r²SCAN gives CrThO₄(IO₃)₂ (space group P2₁2₁2₁) an electron effective mass for density of states calculations of 12 m_0, a Nc at 300 K of 1e+21 cm^-3, an energy difference between the first and second conduction bands of 0.00 eV, an effective hole mass of 8.8 m_0, an effective hole mass for density of states calculations of 9.3 m_0 and a hole effective density of states (Nv) at 300 K of 7.1e+20 cm^-3.
r²SCAN gives Nd₅Pm₃N₈ (space group R-3m) an electron effective mass for density of states calculations of 0.37 m_0, a Nc at 300 K of 5.7e+18 cm^-3, an energy difference between the first and second conduction bands of 0.00 eV, an effective hole mass of 0.44 m_0, an effective hole mass for density of states calculations of 1.2 m_0 and a hole effective density of states (Nv) at 300 K of 3.4e+19 cm^-3.
r²SCAN gives SrLa₂S₂F₄ (space group I4/mmm) an electron effective mass for density of states calculations of 0.79 m_0, a Nc at 300 K of 1.7e+19 cm^-3, an energy difference between the first and second conduction bands of 0.68 eV, an effective hole mass of 0.79 m_0, an effective hole mass for density of states calculations of 3.5 m_0 and a hole effective density of states (Nv) at 300 K of 1.6e+20 cm^-3.
r2SCAN+U gives Rb₂FeGeF₆ (space group Immm) an electron effective mass for density of states calculations of 6.7 m_0, a Nc at 300 K of 4.3e+20 cm^-3, a separation between the lowest conduction band and the next one of the same spin of 0.05 eV, an effective hole mass for density of states calculations of 28 m_0, a hole effective density of states (Nv) at 300 K of 3.7e+21 cm^-3 and a spacing between the uppermost valence band and the next one of like spin of 0.71 eV.
r2SCAN+rVV10 gives C11H10O2 (space group P-1) an electron effective mass for density of states calculations of 11 m_0, a Nc at 300 K of 8.6e+20 cm^-3, an energy difference between the first and second conduction bands of 0.00 eV, an effective hole mass of 2.9 m_0, an effective hole mass for density of states calculations of 3.9 m_0 and a hole effective density of states (Nv) at 300 K of 1.9e+20 cm^-3.
r2SCAN+U gives FeAuO₄ (space group I4₁md) an electron effective mass for density of states calculations of 2.3 m_0, a Nc at 300 K of 8.5e+19 cm^-3, a separation between the lowest conduction band and the next one of the same spin of 0.26 eV, an effective hole mass of 1.7 m_0, an effective hole mass for density of states calculations of 4.5 m_0 and a hole effective density of states (Nv) at 300 K of 2.4e+20 cm^-3.
r²SCAN predicts that Sr₆La₂Al₅Ta₃O₂₄ (space group R-3m) has an electron effective mass for density of states calculations of 2.4 m_0, a Nc at 300 K of 9.4e+19 cm^-3, an energy difference between the first and second conduction bands of 0.00 eV, an effective hole mass of 2.8 m_0, an effective hole mass for density of states calculations of 3.2 m_0 and a hole effective density of states (Nv) at 300 K of 1.4e+20 cm^-3.
r2SCAN+U gives U2O(PO4)2 (space group Cmce) an electron effective mass for density of states calculations of 14 m_0, a Nc at 300 K of 1.2e+21 cm^-3, a separation between the lowest conduction band and the next one of the same spin of 0.00 eV, an effective hole mass of 25 m_0, an effective hole mass for density of states calculations of 28 m_0 and a hole effective density of states (Nv) at 300 K of 3.7e+21 cm^-3.